First-principles data

In2Sr3P4 (Pnnm, orthorhombic), (001) slab, film thickness 4.3 Å by HSE06 → ionisation energy 4.16 eV
AgYBaSe3 (Cmcm, orthorhombic), (110) slab, film thickness 12.1 Å by r2SCAN → ionisation energy 4.91 eV
Sr2OsH6 (Fm-3m), (110) surface, 10.7 Å film by PBEsol → ionisation energy 3.79 eV
Ag2CaTeSe4 (Imma, orthorhombic), (110) slab, film thickness 5.7 Å by LDA → ionisation energy 5.26 eV
SnBeSb2 (I-42d, tetragonal), (110) slab, film thickness 10.7 Å by HSE06 → ionisation energy 4.89 eV
ordered Zr0.5Ti0.5O2 (P-421m, tetragonal), (100) slab, film thickness 4.7 Å by PBEsol → ionisation energy 7.72 eV
CuLaSrSe3 (P21/m, monoclinic), (010) slab, film thickness 6.2 Å by HISS+SOC → ionisation energy 5.17 eV
AlInO3 (R3c, rhombohedral), (11-20) slab, film thickness 7.7 Å by HSE06 → ionisation energy 7.49 eV
TlY2CsSe4 (P-6m2, hexagonal), (11-20) slab, film thickness 6.2 Å by HSE06 → ionisation energy 4.49 eV
AlHgSCl (P3m1, trigonal), (11-20) slab, film thickness 5.4 Å by HISS+SOC → ionisation energy 7.12 eV
TiHf2Se6 (P-31m, trigonal), 2D sheet, 1 layer thick by r2SCAN+rVV10 → ionisation energy 5.68 eV
Mg2SeTe (R-3m), (11-20) surface, 8.0 Å film by TASK → ionisation energy 5.15 eV
Cd3Hg2Te5 (Imm2), (100) surface, 4.6 Å film by PBEsol+D3 → ionisation energy 5.33 eV
PdRb2I6 (I4/m, tetragonal), (101) slab, film thickness 6.3 Å by LAK → ionisation energy 5.83 eV
AgSbS (Pnma, orthorhombic), (100) slab, film thickness 6.2 Å by r2SCAN+D3(BJ)-ATM → ionisation energy 4.93 eV
In3Al2P2As3 (Imm2), (100) surface, 6.2 Å film by HISS → ionisation energy 5.77 eV